Crystal  Space group  Method  Local magnetic moment on In [μ_B]
Ba5InAl5  P-6m2  DFT (r2SCAN)  0.24